First-principles data

CaCr2O5 (calcium chromium oxide) (P2_1/m) (in the unit cell of SrCr2O5) was studied in HSEsol, where its net magnetic moment equals 0.0 μB per atom.